[PBEsol] cadmium zinc telluride Cd2ZnTe3 [I-4m2, No. 119], Zn-site Mn (Mn_Zn), 1 in 5: calculated widest gap near the Fermi level = 0.707 eV, calculated gap between filled and empty levels = 0.707 eV
[r²SCAN+rVV10] TiPBr [P3m1, No. 156], P-site Si (Si_P), 1 in 9: calculated widest gap near the Fermi level = 0.798 eV, calculated gap between filled and empty levels = 0.000 eV